We ran r2SCAN+U on LiFe$_{2}$CrV$_{2}$O$_{8}$ (P4$_{3}$2$_{1}$2) and found that its spin-induced phonon frequency shift at the Gamma point is 46 cm-1 and its wavenumber of the softest optical mode at Γ across the two spin configurations is 127 cm-1.
We ran r2SCAN+U on LiNiO2 (I-4m2) and found that its spin-induced phonon frequency shift at the Gamma point is 49 cm-1 and its wavenumber of the softest optical mode at Γ across the two spin configurations is 146 cm-1.
We ran r2SCAN+rVV10 on KMnHTe (P3m1) and found that its spin-induced phonon frequency shift at the Gamma point is 6 cm-1 and its wavenumber of the softest optical mode at Γ across the two spin configurations is 93 cm-1.